We ran HISS on O-vacancy defect in an a-In-Sn-O film composition of In:Sn = 9:1 (atomic) (mean over sites, Fermi level at the conduction band minimum, against ½O2) (remark: a learned potential made the glass; not checked against measurements) and found that its formation energy (charge +2) is 2.73 eV. When the reaction N-H* + Ta(NtBu)(NEt2)3 → N-Ta(NHtBu)(NEt2)3* (addition across a double bond) on NH2/NH-terminated β-Si3N4(0001) (6.0 and 6.0 nm⁻², respectively) (periodic cell with a 1.50 nm² cross section) is calculated with r2SCAN+rVV10 (remark: not checked against measurements), the adsorption energy before reaction (negative if bound) is -1.02 eV, the reaction energy (from the separated reactants to the product) is 0.29 eV and the reaction energy (from the separated reactants to the product, at the best site found) is -0.56 eV. When a substitutional Pt impurity at the Ga site in zinc-blende GaAs (space group #216) (energetically preferred configuration in each charge state) is calculated with r2SCAN meta-GGA (remark: the spin is unsure), the transition level above valence band (0/-1) is 0.59 eV, the pressure coefficient of the transition level's height above the valence band (0/-1) is -1 meV/GPa and the pressure coefficient of the transition level's depth below the conduction band (0/-1) is 111 meV/GPa. When the reaction NH3(g) → NH2* + H* (dissociative adsorption) at the two atoms of the upper terrace's last dimer (bare Si and bare Si) on rebonded SB steps on clean Si(001)-(2×1) (4.73 nm² slab cell) is calculated with r2SCAN+rVV10 (remark: not checked against measurements; the steps were kept buckled, though a level form with spins is lower in some methods), the adsorption energy before reaction (negative if bound) is -1.60 eV and the reaction energy (from the separated reactants to the product) is -2.22 eV. When a gain peak (mostly the O-H stretch of hydrogen-bonded OH bonded to two Al and Ru) in the infrared difference spectrum (after less before, reacting groups only, field normal to the surface, 20 cm-1 line width) of the step Ru(chd)(CO)3 → Ru(chd)(CO)2* + CO (chd = 1,3-cyclohexadiene) on OH-terminated α-Al2O3(0001) with 15.3 bridging OH nm⁻² (lateral cell size 1.4 nm²) is calculated with r2SCAN+rVV10 (remark: not checked against measurements; the product may have lower forms), the infrared intensity gained (per cell, as that of one line of the same height) is 15 km/mol. We ran DD-r2SCAN on a pair made of an Al vacancy defect and a substitutional S impurity at the N site in wurtzite AlN (μ_tot(q = -1) = 1 μB, μ_tot(q = -2) = 0 μB) and found that its mass-weighted displacement ΔQ between the charge states (-1/-2) is 1.24 amu^½ Å and its largest displacement of an atom between the charge states (-1/-2) is 0.12 Å. When the reaction HF* → F* + H* on Si-terminated MnP-type RhSi(011) (axes b < a < c) precovered with 17.7 F per nm² (simulation cell of 1.58 nm² in the surface plane) is calculated with rev-vdW-DF2 (remark: this method missed its lab check on clean surfaces' barriers; the layer has a lower arrangement that the search missed; the surface itself rearranges; the layer rearranges into a lower form than its reference; may include a further rebuilding of the surface; the clean surface was searched harder than the layer; only an estimate, as no saddle converged; a reactant or product has no intact minimum), the energy of the transition state less that on the clean surface, both relative to the gas is 1.09 eV. When a substitutional Zn impurity at the Sn site in rutile SnO2 (space group #136) (charge +2, spin 2, about C2v symmetry, nucleus: Sn with 6 O at 2.06 to 2.10 Å, 4.24 Å from the atom with the most spin, mean of 4 alike) is calculated with HSE06 hybrid DFT (remark: a lower, rearranged state exists; the isotropic part lacks core polarization), the isotropic ¹¹⁹Sn hyperfine coupling a is 5.83 MHz and the axial ¹¹⁹Sn hyperfine coupling b (A∥ = a + 2b) is -0.30 MHz. We ran harmonic transition-state theory on rev-vdW-DF2 on the reaction Ni(CH2CHCH2)(Cp)* → Ni(CH2CHCH)(Cp)* + H* on Ni/Si-terminated NiSi(111) precovered with 7.8 Ni per nm² (simulation cell of 1.16 nm² in the surface plane) (remark: this method missed its lab check on clean surfaces' barriers; an adsorbed state may be short-lived; the barrier may be far too high, as the path may not begin at the reactant's lowest pose; may be too fast, as any rise to the separated fragments isn't counted) and found that its log10 of the forward rate constant in s⁻¹ (200 °C) is 3.7, its log10 of the forward rate constant in s⁻¹ (300 °C) is 5.3 and its log10 of the forward rate constant in s⁻¹ (400 °C) is 6.5. When a substitutional Ca impurity at the Ti site in cubic perovskite TiSrO3 is calculated with DD-RSH-CAM (remark: a further charge may be stable), the highest stable charge is 0.00 e and the lowest stable charge is -2 e. When Ga at the Σ3 (112)[1-10] symmetric tilt grain boundary in fcc Cu (one solute atom per 0.63 nm²) is calculated with r2SCAN meta-GGA (remark: only its sign was checked against measurements), the Rice-Wang change in the work of separation per solute atom (negative if embrittling) (solute left where the cleavage finds it) is -0.39 eV and the change in the work of separation per area (solute left where the cleavage finds it) is -0.10 J/m². When Zn substituting for one Al atom at a depth of 2.9 Å in Al-terminated NiAl(100) is calculated with rev-vdW-DF2 (remark: this method missed its lab check on pure metals), the segregation energy (from the like site 5.7 Å deep, negative if this site is favored) is -0.10 eV. When the first transition state in the aqueous cleavage of the Si-O bond of SiF3-OSi(OH)3 (a cluster model of SiO2) by acid hydrolysis with H3O⁺ (no further explicit waters, etchant at 1 mol/L, associative path; at this point: Si-O forms and H transfer) is calculated with B3LYP-D4/C-PCM, the Si-O distance (bond to the leaving group) is 1.693 Å, the magnitude of the imaginary frequency is 141 cm-1, the Si-O distance (forming bond) is 2.441 Å and the angle between the forming bond and the bond to the leaving group is 69 degrees. When the O atom (of those within 4 Å) whose 1s level changes most at an O vacancy holding one H (charge -1; with two electrons trapped on metals) in amorphous InGaZnO_x (In/Ga/Zn molar ratio 4/2/3) is calculated with HSE06 on r2SCAN geometries (remark: such values missed their lab check; a learned potential made the glass; most sites may ionize in a larger cell; some sites include a lasting rearrangement of the glass; most sites are probably less stable than at charge +1), the size of the quadrupole coupling C_Q of ¹⁷O (mean over the 3 sites where it's bonded to 1 In, 1 Ga and 1 Zn) is 5.00 MHz. When a substitutional Ir impurity at the C site in AlTa2C (space group #194) is calculated with RPBE on r2SCAN geometries (remark: not checked against measurements), the solution energy (against bulk Ir and diamond) is 6.44 eV. When the dissociation of SiCl4* into SiCl3* and Cl* on the Si-terminated (112) surface of tetragonal WSi2 precovered with 14.5 Si/nm² (simulation cell of 1.24 nm² in the surface plane) is calculated with optB88-vdW//rev-vdW-DF2 (remark: the same calculation in rev-vdW-DF2 missed its lab check on clean surfaces' barriers; the surface itself rearranges; the search may have missed a lower arrangement of the layer; the saddle is mainly another motion than the bond's breaking), the reverse activation barrier from the separately adsorbed products is 2.52 eV. When a Si dangling bond (backed by two Si and one Ge, a model of the Pb1 centre) (charge 0; spin moment 1 μB; 1.0 Å into the Si0.5Ge0.5 from the interface; nearest its centre are Si at 0.0 Å, Si at 2.3 Å and Si at 2.3 Å) in a stack of SiO2/Si0.5Ge0.5(001) strained to Si is calculated with PBEsol on HSE06 geometries (remark: atoms' shifts narrowly missed their lab check; one small model of the interface; the alloy is an ordered stand-in), the initial-state O 1s binding-energy shift caused by the defect (one atom 3.6 Å from the defect's centre) is 0.01 eV, the initial-state Si 2p binding-energy shift caused by the defect (one atom 3.6 Å from the defect's centre) is 0.04 eV, the initial-state Ge 2p binding-energy shift caused by the defect (one atom 3.7 Å from the defect's centre) is 0.01 eV, the initial-state Si 2p binding-energy shift caused by the defect (one atom 3.7 Å from the defect's centre) is -0.02 eV, the initial-state Si 2p binding-energy shift caused by the defect (mean over 2 atoms 3.9 Å from the defect's centre) is -0.01 eV and the initial-state O 1s binding-energy shift caused by the defect (one atom 3.9 Å from the defect's centre) is -0.02 eV. When O interstitial in amorphous In-Ga-Zn-O (In:Ga:Zn = 2:1:3) (at a site where it rests at charge 0 as a peroxide ion, with O bonded to Zn at 1.95 Å, Zn at 2.13 Å, In at 2.24 Å, and O bonded to Zn at 2.02 Å, Ga at 2.16 Å, Zn at 2.47 Å) is calculated with HSE06 (relaxed in HSE06) (remark: a learned potential made the glass; not checked against measurements, and a related check on crystals missed; the RPA puts such levels lower in energy; one site in one model), the transition level below conduction band (0/-2) is 0.85 eV. When a pair made of a substitutional Y impurity at the Hf site and a substitutional F impurity at the O site in HfSiO4 (space group #141) (charge -1, spin 1/2, about Cs symmetry, nucleus: Y with 7 O at 2.20 to 2.37 Å and 1 F at 2.34 Å, part of the defect, 4.19 Å from the atom with the most spin) is calculated with PBEsol on HSE06 geometries (remark: this charge is never the stable one), the net spin on the atom (in its Voronoi cell) is 0.000 electrons. When *Si2H6 + *F → *SiH3SiH2 + *HF on tetragonal MoSi2(112), Si-terminated, with 14.5 F/nm² preadsorbed (simulation cell of 1.24 nm² in the surface plane) is calculated with RPBE//rev-vdW-DF2 (remark: the surface itself rearranges; an adsorbed state may be short-lived; the layer rearranges into a higher form than its reference, and a lower one may exist; the layer has a lower arrangement that the search missed; the barrier may be too high, as the path starts above the reactants' lowest state; may include a further rebuilding of the surface), the reverse activation barrier from the separately adsorbed products is 1.89 eV. We ran HSE06 hybrid DFT on an interstitial O defect in the near-interface region of an amorphous Al2O3/bixbyite In2O3(001) stack (7.5 Å into the bixbyite In2O3 from interface 1, bonded to 1 In + 2 O at charge +2, bonded to 4 In at charge -2) (remark: one site in one model) and found that its net spin moment (charge state +1) is 1 μB, its length of the O atom's shortest bond, to O (charge state +1) is 1.309 Å, its intrinsic atomic orbital (IAO) charge of the O atom (charge state +1) is -0.15 e and its largest Hirshfeld spin of one atom, on O (charge state +1) is 0.53 μB. When H2PO4⁻-mediated Si–N bond scission in the SiCN model cluster Si(CH3)(OH)2-NHSiH3 in water (3 added explicit waters, c(etchant) = 1 mol/L, along the associative path) is calculated with ωB97M-V/SMD//B3LYP-D4 (remark: this method missed its lab check; ωB97M-V's Si-N barriers are far below those from measured etch rates), the Gibbs energy barrier at 25 °C (largest rise from the reactants or any minimum reached first) is 64.3 kJ/mol, the log10 of the Eyring rate per bond in s⁻¹ (25 °C, 1 mol/L of etchant) is 1.5 and the log10 of the second-order Eyring rate constant per bond in L mol⁻¹ s⁻¹ (25 °C, dilute limit) is 1.5. We ran r2SCAN meta-GGA on an H atom (neighbours Ga at 1.57 Å (which has 3 O); nearest O at 2.80 and 2.81 Å) at interstitial H (charge -1; as H on metal; nearest metals Ga at 1.6 Å, Zn at 2.9 Å, Zn at 3.1 Å, Ga at 3.2 Å and Zn at 3.4 Å) in amorphous Ga-Zn mixed oxide with a molar Ga-to-Zn ratio of 1:2 (remark: such values missed their lab check, which had only other elements; a learned potential made the glass; usually not the lowest form at this charge) and found that its quadrupole coupling C_Q of ²H is 0.073 MHz and its field-gradient asymmetry η is 0.03. When bond scission in Si3H8* giving SiH3SiH2* and SiH3* on the Si-terminated (111) facet of NiSi2 bearing 15.6 Si adatoms per nm² (simulation cell of 1.15 nm² in the surface plane) is calculated with RPBE//rev-vdW-DF2, the energy of the transition state relative to the gas-phase reactant is 1.61 eV and the energy of the transition state less that on the clean surface, both relative to the gas is 0.26 eV. We ran rev-vdW-DF2 on the band of the antisymmetric Rh-C stretch of C bonded to O and three Rh (mixed with the skeletal bend at C bonded to O and three Rh; skeletal bend at Rh bonded to C and 9 Rh; 2 modes per cell) at the reacting site after the step CoCp(CO)2 → Co(C5H5)(CO)* + CO* on bare Rh(111) (1.0 nm² cell) (remark: such values missed their lab check in r2SCAN+rVV10; the product may have lower forms) and found that its harmonic wavenumber (intensity-weighted mean) is 315 cm-1. We ran HSE06 hybrid DFT on C at an interstitial site in zincite (ZnO) (defect charge +1, spin magnetic moment 1 μB) (remark: from a small supercell, whose images affect the defect strongly; rough, as an atom is too loosely held to be harmonic) and found that its stretching force constant between C and O (the nearest O) is 78.9 eV/Å² and its stretching force constant between C and Zn (the 2 nearest Zn) is 4.8 eV/Å². When an O atom (of a hydroxyl; neighbours Ga at 1.94 Å (which has 4 O), Zn at 2.04 Å (4 O); H at 0.970 Å; 0.97 Å from the defect) at interstitial H (charge +1; as a hydroxyl; nearest metals Ga at 2.5 Å, Zn at 2.5 Å, In at 3.0 Å, Ga at 3.4 Å and In at 3.4 Å) in amorphous InGaZnO_x (In/Ga/Zn molar ratio 1/4/1) is calculated with r2SCAN with a full core hole (remark: such values missed their lab check; a learned potential made the glass), the shift of the onset of the O K-edge absorption (relative to the same atom without the defect) is 2.02 eV and the shift of the centroid of the O K-edge absorption (relative to the same atom without the defect) is 0.95 eV. We ran r2SCAN meta-GGA on As_Ga at the P core of the 90° Shockley partial dislocation in GaP (space group #216) (Burgers vector 1/6⟨112⟩, line along ⟨110⟩, glide plane (111), core structure: glide set, with the double-period reconstruction, one defect per 15.4 Å of line) and found that its distance from As to its nearest atom (in the bulk, charge +1) is 2.44 Å, its Löwdin charge of As (in the bulk, charge +1) is 0.32 e and its Hirshfeld moment of As (in the bulk, charge +1) is 0.10 μB. We ran HISS on interstitial N near the interface of HfO2/SiO2 on Si(001) (model 2) (0.3 Å into the amorphous SiO2 from interface 3, the second interface of SiO2 with HfO2, bonded to 1 Hf + 1 O + 1 Si at charge 0, bonded to 1 O + 2 Si at charge -1) (remark: one site in one model; its depth differs with its charge; the same calculation in HSE06 missed its lab check) and found that its transition level above valence band of Si (0/-1) is 0.08 eV. When an O atom (bonded to 2 In and 2 Zn; 3.29 Å from the defect) at an O vacancy holding one H (charge -1; as H on metal; the missing O was bonded to 3 In and 1 Ga; nearest metals In at 2.0 Å, Ga at 2.1 Å, In at 2.2 Å, In at 2.2 Å and Zn at 3.3 Å) in amorphous InGaZnO_x (In/Ga/Zn molar ratio 3/1/2) is calculated with r2SCAN meta-GGA (remark: not checked against measurements; a learned potential made the glass; it may ionize in a larger cell; metals trap two of the electrons, and in HSE06 such forms are almost never as stable as charge +1; without the cell's charged background, about 0.2 eV higher per unit of positive charge; with the core hole its sign may differ), the initial-state O 1s binding-energy shift (relative to its element's mean in the defect-free film) is 0.18 eV and the initial-state O 1s binding-energy shift (relative to the same atom without the defect) is -0.34 eV. We ran r2SCAN meta-GGA on Fe hopping between interstitial positions in sinoite (Si2N2O) (path: the lowest for long-range travel along one line, charge +2) (remark: the supercell may bias an open shell's anisotropy; not checked against measurements) and found that its slope of the migration barrier with tensile biaxial strain in the (001) plane is -148 meV/% and its slope of the migration barrier with tensile strain under uniaxial stress along [100] is 15 meV/%. When a pair made of H at an interstitial site and a substitutional Si impurity at the In site in zinc-blende InP (space group #216) (charge 0, atom: P with 1 Si at 2.30 Å and 3 In at 2.59 Å, 2.3 Å from the defect) is calculated with r2SCAN ΔSCF (remark: such values missed their lab check, which had only other elements; one k-point can split like atoms by about 0.3 eV), the core-level P 2p binding-energy shift (relative to the perfect crystal) is 0.28 eV, the initial-state part of the P 2p shift (relative to the perfect crystal) is 0.25 eV and the final-state (screening) part of the P 2p shift (relative to the perfect crystal) is 0.03 eV.